Computed values

formula  case  theory  remark  cation layer 1 effective coordination number (layers numbered from the surface, mean of top and bottom)  cation layer 2 effective coordination number (layers numbered from the surface, mean of top and bottom)  cation layer 3 effective coordination number (layers numbered from the surface, mean of top and bottom)
antipolar o-ZrO2 (211) film (Pbca, freestanding, 5 cation layers thick)  Miller indices referred to a 10.1 × 5.3 × 5.1 Å cell, NH substituted for O, 4 per 91 Å² surface cell on each side  r2SCAN+rVV10  not checked against measurements  5.7  6.8  6.8
isolated slab of 5 cation layers cleaved from bulk Fm-3m fluorite CeO2 parallel to (111)  surface loading of 3 HF for every 51 Å² of each face  r2SCAN+rVV10  not checked against measurements  7.2  8.0  8.0